{"formula": "Co", "sg": "P63/mmc", "case": "in biaxial tension in (0001), equal strains in the plane, free along its normal", "xc": "PBEsol", "initial biaxial modulus [GPa]": 535}